According to r2SCAN+rVV10, As2 O1 Sr4(103) surface (No. 139) has a surface energy of 0.86 J/m2. At the r2SCAN level, In2 Se1 Si1(211) surface (No. 122) shows a surface energy of 0.60 J/m2. According to r2SCAN, N2 Na1 Ta1(101̄7) surface (No. 166) has a surface energy of 1.06 J/m2. At the r2SCAN+rVV10 level, F5 Sr2(011̄5) surface (No. 166) shows a surface energy of 0.47 J/m2. At the r2SCAN level, Ag16 Ho1 In15 S16 Se16(203̄) surface (No. 5) shows a surface energy of 0.40 J/m2. According to r2SCAN, C1 O2 Ti3(103) surface (No. 70) has a surface energy of 1.47 J/m2. According to r2SCAN, Ca7 O24 Sn1 Ti8(211) surface (No. 119) has a surface energy of 1.10 J/m2. At the r2SCAN+rVV10 level, As4 Ca3(101) surface (No. 43) shows a surface energy of 0.74 J/m2. At the r2SCAN+rVV10 level, In5 P3 Te3(010) surface (No. 7) shows a surface energy of 0.41 J/m2. At the r2SCAN level, Co3 Ga1 Zr2(101̄3) surface (No. 194) shows a surface energy of 2.05 J/m2. At the r2SCAN level, Ca1 Ga1 P1(001) surface (No. 129) shows a surface energy of 0.47 J/m2. At the r2SCAN+rVV10 level, Cu2 Pb1 S2(100) surface (No. 62) shows a surface energy of 0.58 J/m2.